{"compound": "bare monoclinic ZrO2(-111)", "system": "surface Zr atom (bonded to H and 6 O; 0.9 Å below the adsorbate-free surface's top heavy atom; one of 2 alike) beside intact adsorbed SiH4, coverage 0.75 per nm²", "method": "HSE06 ΔSCF on r²SCAN+rVV10 geometries", "remark": "its lab check passed, but had no case like this; at best metastable, as a reacted form is lower; less sure for a transition metal in a compound", "Zr 3d5/2 chemical shift referenced to the substrate's own Zr 3d5/2 line [eV]": -0.16}